| compound | space group | functional | remark | enthalpy of formation [eV atom⁻¹] |
|---|---|---|---|---|
| KLaSe2 | P63/mmc | r2SCAN+D3(BJ)-ATM | - | -2.11 |
| ScTa<sub>5</sub> | P-62m, no. 189 | r2SCAN | - | 0.30 |
| CuAgIn<sub>2</sub>S<sub>2</sub>Se<sub>2</sub> | P1, no. 1 | HSE06 | - | -0.58 |
| LaBiO<sub>2</sub>Br<sub>2</sub> | P4mm, no. 99 | PBEsol | - | -2.19 |
| Au<sub>2</sub>AlGaS<sub>4</sub> | I-4, no. 82 | PET-OMAD-S (machine-learned potential) | - | -0.48 |
| LaRhP | I4<sub>1</sub>md, no. 109 | PBEsol | - | -1.29 |
| InGa<sub>2</sub>BPN<sub>3</sub> | Cm, no. 8 | optB86b-vdW | doubtful: it includes the strain energy of another functional's geometry | -0.21 |
| AsSeI | P2<sub>1</sub>/m, no. 11 | HSE06+D3(BJ) | - | -0.32 |